Simulation summary

Mn2SnSe4 in I-42m, #121, constrained to the Mn2GeSe4 lattice / DFT-PBEsol / K0 36 GPa
AgAlO2 in P6_3/mmc, #194, under +1.2% shear between [11-20] and [1-100] / GLLB-SC (remark: doubtful) / hole effective mass (harmonic mean over directions) 3.764 m_e
SrReF6 in R-3m / SevenNet-0 (machine-learned potential) / V/N 14 Å^3/atom
Zr3S2Te4 in P3m1 / r2SCAN+D3(BJ) / V/N 28 Å^3/atom
BaMgIn3 in I-4m2, #119 / BEEF-vdW / V/N 31 Å^3/atom
Ta5VPt2 in P-4m2, #115 / MS-B86bl / density of states N(E) averaged over approximately EF ± 0.2 eV 1.002 states/eV per atom / spin polarization near the Fermi level 25.15 % / largest single-site spin moment (m_max) 1.100 μB
CsAsF4 in C2, #5 / SCAN (remark: doubtful) / hole effective mass (harmonic mean over directions) 5.737 m_e
Zn2MgWO6 in P2_1/c, #14 / DFT-PBEsol / ΔEf -2.0 eV/atom
C8H6As2O2Te4 in P-1, #2, at 1.5 GPa / r2SCAN+D3(BJ) / mass per unit volume 4.045 g/cm3 / average nearest-neighbour interatomic distance 1.462 angstrom / mean bond length between the As site and its 3 nearest neighbours 1.936 angstrom
CoAsS3 in C2/m, #12 / hybrid DFT (HSE06) / computed energy band gap 0.0 eV
ordered AlP0.875As0.125 in Fmm2, #42, constrained to the Ga8P7As lattice / MGGAC / CBM effective mass 0.32 m_e
Pb3Ge5Se2Te6 in Cm, #8 / WC (remark: doubtful: it includes the strain energy of another functional's geometry) / ΔEf -0.2 eV/atom